Simulation summary

formula & space group & theory & result \\
\hline
perite (PbBiO$_2$Cl) & - & DFT-r2SCAN & m$_h$* (∥ b) 1.8 m₀; effective hole mass along the crystallographic c axis 1.8 m₀; hole effective mass along the a axis 2.4 m₀ \\
Li2PbCdBr6 & R3 & r²SCAN+rVV10 & in-plane (ab) hole effective mass 1.5 m₀; effective hole mass along the crystallographic c axis 8.7 m₀ \\
Ba$_2$LaTaO$_6$ & C2/m, monoclinic & DFT-r2SCAN & m$_h$ at 16° to the (100) plane normal 2.3 m₀; effective mass of holes at 16° to the c-axis 2.5 m₀; m$_h$* (∥ b) 4.5 m₀ \\
Mg$_5$ZnN$_4$ & Pmmn, orthorhombic & DFT-r2SCAN & hole effective mass along the a axis 0.44 m₀; m$_h$* (∥ b) 5.8 m₀; effective hole mass along the crystallographic c axis 16 m₀ \\
KPbBrF$_2$ & Cmcm, orthorhombic & DFT-r2SCAN & hole effective mass along the a axis 2.1 m₀; effective hole mass along the crystallographic c axis 2.8 m₀; m$_h$* (∥ b) 8.5 m₀ \\
C$_{24}$H$_{42}$Br$_2$N$_2$S$_2$Si$_2$ & P-1, triclinic & r²SCAN+rVV10 & effective mass of holes at 16° to the ac-plane normal 23 m₀; effective mass of holes at 12° to the a-axis 34 m₀ \\
LuBr$_2$Cl & C2, monoclinic & r²SCAN+rVV10 & valence-band hole effective mass at an angle of 20° to the reciprocal axis c* 0.73 m₀; effective mass of holes at 20° to the a-axis 3.4 m₀; m$_h$* (∥ b) 6.6 m₀ \\
K3LaPu2Se6 & C2/m & r²SCAN+rVV10 & hole effective mass along the a axis 48 m₀ \\